Simulation summary

When a Zr6SnBi2(10-10) slab (P-62m, #189) (6.7 Å film) is calculated with AM05, the electronic density of states near the Fermi level (within about 0.2 eV) is 1.319 states/eV per atom.
When a (100) film of Sc4TiAs5 (about 8 Å thick ({310} on the underlying cubic axes)) is calculated with HSE06, the electronic density of states near the Fermi level (within about 0.2 eV) is 0.315 states/eV per atom.
When a CoCr2Se4(110) slab (C2/m, #12) (6.8 Å film) is calculated with PBEsol (remark: doubtful), the electronic density of states near the Fermi level (within about 0.2 eV) is 0.653 states/eV per atom, the spin polarization around the Fermi energy is 49.18 % and the maximum spin magnetic moment on a single atom is 2.636 μ_B.
When the (001) surface of NaCrF6 (Fm-3m) (12.2 Å film) is calculated with r2SCAN (remark: doubtful: the run may have ended in a false, metastable or unconverged electronic or spin state), the electronic density of states near the Fermi level (within about 0.2 eV) is 0.354 states/eV per atom.
When a HfPd4Al3(11-20) slab (R-3m, #166) (8.8 Å film) is calculated with HSE06 (remark: doubtful), the electronic density of states near the Fermi level (within about 0.2 eV) is 0.384 states/eV per atom.
We ran LDA on the (11-20) surface of Mo3Ru2Ni (P-6m2) (5.4 Å film) and found that its electronic density of states near the Fermi level (within about 0.2 eV) is 1.174 states/eV per atom.
We ran LDA on a MgPtCuIn(110) slab (F-43m, #216) (6.7 Å film) and found that its electronic density of states near the Fermi level (within about 0.2 eV) is 0.432 states/eV per atom.
When a Sr4CaZn(101) slab (P4/mmm, #123) (11.5 Å film) is calculated with v2-sregTM, the electronic density of states near the Fermi level (within about 0.2 eV) is 1.431 states/eV per atom.
We ran PBEsol on a Ni4GeSi(100) slab (Pmn2_1, #31) (5.6 Å film) and found that its electronic density of states near the Fermi level (within about 0.2 eV) is 0.664 states/eV per atom.
When a slab model of the (100) surface of Ta4Mo (about 11 Å thick ({210} on the underlying cubic axes), with Ni for the outermost Ta) is calculated with r2SCAN, the electronic density of states near the Fermi level (within about 0.2 eV) is 0.975 states/eV per atom.
We ran r2SCAN on the (110) surface of CaZr4Zn5 (P4/mmm) (7.1 Å film) and found that its electronic density of states near the Fermi level (within about 0.2 eV) is 0.929 states/eV per atom.
When the (110) surface of MoNi2Zn (P4/mmm) (7.4 Å film) is calculated with r2SCAN, the electronic density of states near the Fermi level (within about 0.2 eV) is 0.662 states/eV per atom.
We ran v2-sregTM on an Y3PdZn3Ge2(10-10) slab (P-62m, #189) (17.8 Å film) and found that its electronic density of states near the Fermi level (within about 0.2 eV) is 0.448 states/eV per atom.
We ran PBEsol on SrCo2Ga5 (Immm) and found that its electronic density of states near the Fermi level (within about 0.2 eV) is 0.591 states/eV per atom, its isotropic shear modulus μ (Hill approximation) is 42.06 GPa, its Young's modulus (Voigt–Reuss–Hill average) is 106.1 GPa, its Poisson's ratio νH in the Hill approximation is 0.262, its polycrystalline longitudinal sound velocity is 4.371 km s⁻¹ and its polycrystalline shear wave velocity is 2.484 km s⁻¹.
We ran r2SCAN on a (100) film of SrMg2Ir2 (about 11 Å thick (on the ordered crystal's own axes), with Ru for the outermost Ir) and found that its electronic density of states near the Fermi level (within about 0.2 eV) is 0.482 states/eV per atom, its spin polarization around the Fermi energy is -23.73 % and its maximum spin magnetic moment on a single atom is 1.294 μ_B.
We ran MS0 on CaRh2GeP (I4mm, #107) and found that its electronic density of states near the Fermi level (within about 0.2 eV) is 0.414 states/eV per atom.
We ran SCAN+rVV10 on the (100) surface of TaNbPd (P4/nmm) (8.2 Å film) and found that its electronic density of states near the Fermi level (within about 0.2 eV) is 0.883 states/eV per atom.
When a slab model of the (100) surface of SrAg5In (about 7 Å thick, with Li for the outermost Ag) is calculated with PBEsol, the electronic density of states near the Fermi level (within about 0.2 eV) is 0.479 states/eV per atom.
When a CoCrP2(010) slab (Pmc2_1, #26) (11.5 Å film) is calculated with PBEsol, the electronic density of states near the Fermi level (within about 0.2 eV) is 0.867 states/eV per atom, the spin polarization around the Fermi energy is -34.55 % and the maximum spin magnetic moment on a single atom is 0.503 μ_B.
We ran HSE06 on MgMo2Si2 (P4/mbm, #127) and found that its electronic density of states near the Fermi level (within about 0.2 eV) is 0.061 states/eV per atom.
When a Ti2VGe2(100) slab (P4/mbm, #127) (13.1 Å film) is calculated with BEEF-vdW, the electronic density of states near the Fermi level (within about 0.2 eV) is 0.738 states/eV per atom, the spin polarization around the Fermi energy is -5.74 % and the maximum spin magnetic moment on a single atom is 1.478 μ_B.
We ran r2SCAN on a LaPt2Zn2(100) slab (I4/mmm, #139) (4.0 Å film) (remark: doubtful) and found that its electronic density of states near the Fermi level (within about 0.2 eV) is 0.368 states/eV per atom.
We ran r²SCAN+SOC on a Nb2CN(11-20) slab (P3m1, #156) (6.2 Å film) and found that its electronic density of states near the Fermi level (within about 0.2 eV) is 0.492 states/eV per atom.
We ran r2SCAN on a TaNbC2(11-20) slab (R3m, #160) (7.7 Å film) and found that its electronic density of states near the Fermi level (within about 0.2 eV) is 0.411 states/eV per atom.